DFT results

With PBEsol, we obtain for a (001) film of DyTiGe (about 8 Å thick) a theoretical E_g of 0.0 eV.
Calculations on Ba3MgGe2 (space group Ibam) with r2SCAN+D3(BJ) yield an average volume per atom of 34 Å^3/atom.
With PBEsol, we obtain for In2Au6SnSb (space group Pmm2, orthorhombic) a ΔH_f of -0.1 eV per atom.
With r2SCAN, we obtain for In2Al3P3As2 (space group Cm, monoclinic) a lattice parameter a of 13.36 Å, a b of 4.044 Å, a unit cell dimension c of 9.928 Å and a conventional unit-cell parameter β of 119.3 degrees.